Compound, System, Method, Remark, ¹¹⁵In quadrupole coupling C_Q (eQV_zz/h) [MHz]
InGaZnO₄ with an amorphous structure, "In atom (bonded to 6 O; to 5 O without the defect; 2.73 Å from the defect) at an O vacancy holding two H (charge 0; as one H on metal and a hydroxyl; the missing O was bonded to 3 In; nearest metals In at 2.0 Å, In at 2.1 Å, In at 2.3 Å, Zn at 3.0 Å and Zn at 3.2 Å)", HSE06 on r²SCAN geometries, "such values missed their lab check, which had only other elements; a learned potential made the glass; it may ionize in a larger cell; includes a lasting rearrangement of the glass", 321